Compound  Symmetry  Theory  Remark  Result
InSeH  P-1  rVV10  -  lowest zone-center optical phonon frequency (negative if imaginary) -61.88 cm-1
AlGaSSe2  R3m  rVV10  without LO-TO splitting  highest Γ-point phonon frequency 379 cm-1
Nb2W3Al  R-3m  PET-OMat-S (machine-learned potential)  -  formation energy per atom 0.0 eV atom⁻¹
HfTiGe2O8  I-4  AM05  -  calculated energy gap 2.7 eV